DFT results

Within PBEsol+DMFT at 600 K with a fixed double counting, paramagnetic, orthorhombic B1 Ni1 Ta1 (space group Pmmn, #59) is found to have a DMFT spectral gap in the paramagnetic state of 0.0 eV, a m*/m_band (DMFT) of 1.13, a γ per formula unit (DMFT) of 3.1 mJ/(mol K²), a largest DMFT instantaneous local moment m_inst along the spin quantisation axis of 1.08 μ_B and a largest dynamically screened local magnetic moment along a single axis in the paramagnetic phase (DMFT) of 0.06 μ_B.

Within r2SCAN+rVV10, rhombohedral Au1 F6 Fe1 (space group R32, #155) is found to have a maximum magnetic moment on an individual atom of 3.99 μ_B, a saturation magnetic polarisation Js of 0.00 T and an energy of the lowest non-ferromagnetic order relative to the ferromagnetic state of -93 meV per magnetic atom.

Within r2SCAN, tetragonal Mn2 Si1 Sn1 Y1 (space group I4mm, #107) is found to have a ΔHf of -0.45 eV per atom.

rhombohedral Mg1 Rb4 Te9 Ti4 (space group R3m, #160) (double counting: fixed, kelvin: 600) was studied in PBEsol+DMFT at 600 K with a fixed double counting, paramagnetic, where its DMFT spectral gap in the paramagnetic state equals 0.0 eV, its m*/m_band (DMFT) equals 2.20, its γ per formula unit (DMFT) equals 159.2 mJ/(mol K²), its largest dynamically screened local magnetic moment along a single axis in the paramagnetic phase (DMFT) equals 0.95 μ_B and its largest DMFT instantaneous local moment m_inst along the spin quantisation axis equals 1.67 μ_B.

Within r2SCAN, triclinic Ba2 Ca1 Ru1 Sb3 (space group P1, #1) is found to have a ΔHf of -0.95 eV per atom.

orthorhombic Cd1 Ga4 O8 Sr1 (space group Imm2, #44) was studied in GW (G0W0@r2SCAN), where its theoretical band-gap energy equals 4.67 eV.

The (111) facet of cubic Co1 Mn1 Rh1 Sb1 (space group F-43m, #216) was studied in r2SCAN, where its γ_surf equals 1.63 J m-2.

Within r2SCAN+rVV10, monoclinic C2 Mn3 N2 S4 (space group C2/m, #12) (remark: the magnetic order is undecided) is found to have a maximum magnetic moment on an individual atom of 3.96 μ_B, a saturation magnetic polarisation Js of 0.00 T, a magnitude of the spin polarisation of the Fermi-level density of states of 0.00 % and an energy of the lowest non-ferromagnetic order relative to the ferromagnetic state of -58.7 meV per magnetic atom.

Within r2SCAN, monoclinic B1 Cr1 O5 V1 (space group C2/c, #15) is found to have a ΔHf of -2.48 eV per atom.

Na3Fe2IrAs3 (space group Pmmn) was studied in r2SCAN, where its ΔHf equals -0.39 eV per atom.

orthorhombic Ca1 F1 Ir1 O3 (space group Pnn2, #34) was studied in r2SCAN, where its mass density equals 7.04 g/cm3, its decomposition energy ΔEd (compound minus competing phases) equals 49 meV atom⁻¹, its E_coh equals 5.18 eV per atom and its density of states at the Fermi energy equals 0.23 per eV per atom.

orthorhombic Ba1 K3 Mo2 Nb2 O12 (space group Fdd2, #43) was studied in r2SCAN, where its mean atomic volume equals 12.7 A^3/atom.

Within r2SCAN+rVV10, monoclinic As1 Nb1 S5 (space group C2/m, #12) is found to have a mean atomic volume of 21.5 A^3/atom.

monoclinic Fe1 O4 Ru1 (space group P2/c, #13) was studied in r2SCAN+U, where its mean atomic volume equals 10.3 A^3/atom.

Within r2SCAN, orthorhombic Cu1 Hf1 Rb1 S3 (space group Cmcm, #63) is found to have a shear elastic modulus of 30 GPa and a Young's modulus (Y) of 73 GPa.

triclinic Ba4 Co1 Fe1 N4 (space group P-1, #2) was studied in r2SCAN, where its mass density equals 5.46 g/cm3, its decomposition energy ΔEd (compound minus competing phases) equals 87 meV atom⁻¹ and its E_coh equals 4.27 eV per atom.